DFT results

Within LDA, Sc2Ge2Se5 (P-3m1) (remark: doubtful: it includes the strain energy of another functional's geometry) is found to have a ΔHf of -1.07 eV/atom.

Within MEAM (force field), MnFeCo2 (P2/m) (uniaxial strain ε = +2% along [100]) is found to have a strain energy of 4.020 meV per atom and a σ (uniaxial, tension positive) of 5.542 GPa.

α-cesium lead iodide was studied in PET-OMAD-S (machine-learned potential), where its Voigt–Reuss–Hill shear modulus equals 6.79 GPa, its polycrystalline Young's modulus (Hill) equals 17.89 GPa, its elastic constant C11 equals 42.32 GPa, its elastic constant C12 equals 3.48 GPa, its elastic constant C44 equals 2.73 GPa and its polycrystalline Poisson's ratio ν (Hill average) equals 0.319.

InGa2Al2P5 (R3m) (-1.5% biaxial strain in the (11-20) plane) was studied in GFN1-xTB (tight binding), where its strain energy equals 4.511 meV per atom and its half-trace of the in-plane stress tensor (compression negative) equals -2.148 GPa.